Simulation summary

[r²SCAN+rVV10] α-quartz SiO2(10-10) with 7.6 vicinal silanols per 100 Å², etch step (*O)3Si(OH) + HF(g) → (*O)2SiF(OH) + *OH (HF breaking the Si-O back bond), 1.31 nm² surface cell: length of the new Si-F bond in the product = 1.57 Å, length of the new O-H bond in the product = 0.97 Å